Calculated properties

We ran HSE12s on CaO (Cmcm) (remark: doubtful: it includes the strain energy of another functional's geometry) and found that its energy relative to the rock-salt phase is 91.99 meV/atom.

We ran PET-OMat-S (machine-learned potential) on SrO (P6_3/mmc) and found that its energy relative to the rock-salt phase is 51.95 meV/atom.

We ran PBEsol+D3(BJ) on BaO (P6_3/mmc) (initial structure: wurtzite) and found that its energy relative to the rock-salt phase is 92.81 meV/atom.

We ran DFT (LDA) on CsCl-type MgO (remark: doubtful: it includes the strain energy of another functional's geometry) and found that its energy relative to the rock-salt phase is 752.6 meV/atom.